{"compound": "GaIr₄Zr₂Si₃", "space_group": "P4̄m2", "method": "r²SCAN", "permittivity at 633 nm (ε1)": 8.4, "permittivity at 633 nm (ε2)": 15}